Simulation summary

## (100)-oriented SrPt2CuGa surface in I-4m2, no. 119, 8.3 Å thick layer
r2SCAN results
DOS near EF (about ±0.2 eV): 0.446 states/eV per atom